[LDA] Sc2TaNbO8 (P2, no. 3), uniaxial strain ε = -1.2% along [100]: calculated band gap = 3.69 eV
[PBE] Mg3ZnO4 (R-3m, no. 166): calculated band gap = 3.64 eV
[HSE06@PBE] Sn3SiO8 (Pmmm, no. 47), using the Sn3GeO8 cell parameters: calculated band gap = 2.53 eV
[rVV10] B2 MgSc (Pm-3m, no. 221), uniaxial strain ε = +1% along [110]: calculated band gap = 0.00 eV